| formula | symmetry | system | functional | result |
|---|---|---|---|---|
| Mo3Sn | P63/mmc, no. 194 | (0001)-oriented surface, film 9.3 angstroms in thickness | PBE | density of states within about 0.2 eV of the Fermi level 0.469 states/eV per atom |
| ZnSiN2 | R3m | (11-20) surface, 9.1 Å film | LDA | electron affinity 4.4 eV |
| Ge2Sb4Se3Te5 | Cm, no. 8 | sheet, number of layers: 1 | HSE06@PBE | theoretical band gap 1.0 eV |
| mercury sulfide | P63mc, no. 186 | (10-10)-oriented surface, film 3.6 angstroms in thickness | PBEsol | surface energy 0.2 J/m² |